Calculated properties

Formula & Symmetry & System & Method & Remark & Substitutional energy [eV] \\
\hline
Na3CrCl6 & P-31c & Se substituting for Cl, 1 in 24 & r²SCAN+rVV10 & doubtful: it includes the strain energy of another functional's geometry & 2.90 \\
In3GaP2Sb2 & P1 & Si substituting for Ga, 1 in 4 & mBEEF & doubtful: it includes the strain energy of another functional's geometry & 1.31 \\
Y2RuNi & P4/mmm & Lu substituting for Y, 1 in 16 & DFT (r2SCAN) & - & -0.24 \\
MoNi₂Ru₂ & I4mm, tetragonal & tungsten at the molybdenum position (W(Mo)), on 1 of 5 sublattice sites & r²SCAN+rVV10 & - & 0.11 \\